Calculated properties

With r²SCAN, we obtain for tetragonal ZrRh₂Cu [P4/mmm, #123] an elastic constant (C11) of 284 GPa, an elastic constant (C12) of 144 GPa, an elastic constant (C13) of 164 GPa, an elastic constant (C33) of 285 GPa, an elastic constant (C44) of 103 GPa and an elastic constant (C66) of 115 GPa.

Calculations on rhombohedral Cs₂Rb₂CdAs₂ [R3̄m, #166] with r2SCAN+rVV10 yield a nearest neighbours (Cd–As) of 2.48 Å, a nearest neighbours (Cs–As) of 3.61 Å and a nearest neighbours (Rb–As) of 3.63 Å.

With r²SCAN, we obtain for orthorhombic CrPd₆Zn₅ [Cmmm, #65] an electrons per atom (filled shells, Cr 3d) of 5.0, a band centre from the Fermi level (filled shells, Cr 3d) of -1.73 eV, an electrons per atom (filled shells, Pd 4d) of 9.5, a band centre from the Fermi level (filled shells, Pd 4d) of -3.31 eV, an electrons per atom (filled shells, Zn 3d) of 10 and a band centre from the Fermi level (filled shells, Zn 3d) of -7.43 eV.

With HSE06, we obtain for trigonal KMo(SO₄)₂ [P3̄, #147] a sizes of the largest moments within atomic spheres (Mo) of 1.79 μB.

With r2SCAN+rVV10, we obtain for rhombohedral Sn₃Sb₄ [R3̄m, #166] a colour CIELAB (L*) of 94, a colour CIELAB (a*) of 0.00, a colour CIELAB (b*) of 0.00 and a colour CIELAB (C*) of 0.00.

Calculations on tetragonal Ti₃MoZn₂ [P4/mmm, #123] with r²SCAN yield a mean Bader basin volume (Ti) of 11.5 Å³, a mean Bader basin volume (Mo) of 21.2 Å³ and a mean Bader basin volume (Zn) of 18.9 Å³.

With r²SCAN, we obtain for orthorhombic Mg₂RhIn₂ [Ibam, #72] a formation energy of -0.28 eV per atom.

Calculations on rhombohedral KAg₂LaCl₆ [R3, #146] with r2SCAN+rVV10 yield a band centre from the valence band top (filled shells, La 4f) of -2.40 eV, an electrons per atom (filled shells, Cl 3p) of 5.6 and a band centre from the valence band top (filled shells, Cl 3p) of -2.91 eV.

With r²SCAN, we obtain for rhombohedral TiP₃TeO₁₂ [R3c, #161] an elastic constant (C11) of 186 GPa, an elastic constant (C13) of 74.9 GPa, an elastic constant (C33) of 62.9 GPa, an elastic constant (C44) of 61.1 GPa and an elastic constant (C14) of -10.4 GPa.

Calculations on cubic MgHfIrAl [F4̄3m, #216] with r²SCAN yield a bulk over shear modulus of 2.18, a longitudinal sound speed of 4.85 km/s, a transverse sound speed of 2.59 km/s, a mean sound speed of 2.89 km/s, a Debye temperature of 340 K and a minimum lattice thermal conductivity of 0.87 W/(m K).

Calculations on monoclinic C₂H₃KN₄O₄ [P2₁/c, #14] with r2SCAN+rVV10 yield a shear modulus of 11.8 GPa, a Young's modulus of 30.4 GPa, a Poisson ratio of 0.29, a density of 2.08 g/cm³, a hydrostatic bulk modulus of 22.6 GPa and a universal anisotropy index of 1.3.

With r²SCAN, we obtain for Ca3CuIn3Sn2 [P-62m] a shear modulus of 32.5 GPa, a Young's modulus of 80.1 GPa, a Poisson ratio of 0.23, a density of 5.58 g/cm³, a hydrostatic bulk modulus of 50.0 GPa and a universal anisotropy index of 0.13.